With DD-PBE0 on HSE06 geometries, we obtain for a chlorine substitutional in cubic diamond (carbon) (charge 0, spin 3/2, about C2v symmetry, nucleus: C with 4 C at 1.54 to 1.56 Å, 2.55 Å from the atom with the most spin, mean of 4 alike) (remark: the ground state is unsure) a ¹³C isotropic hyperfine parameter a_iso of 9.00 MHz, a b(¹³C) (where A∥ = a + 2b) of 0.47 MHz and a site spin magnetisation (Voronoi-cell integration) of 0.015 electrons.
With PBEsol on HSE06 geometries, we obtain for a silicon self-interstitial in 4H-silicon carbide [P6_3mc] (4H polytype, charge +3, spin 1/2, about C3v symmetry, nucleus: C with 4 Si at 1.81 to 1.90 Å, 3.64 Å from the atom with the most spin, mean of 3 alike) (remark: this charge is never the stable one) a ¹³C isotropic hyperfine parameter a_iso of 4.89 MHz, a b(¹³C) (where A∥ = a + 2b) of 0.47 MHz and a site spin magnetisation (Voronoi-cell integration) of 0.004 electrons.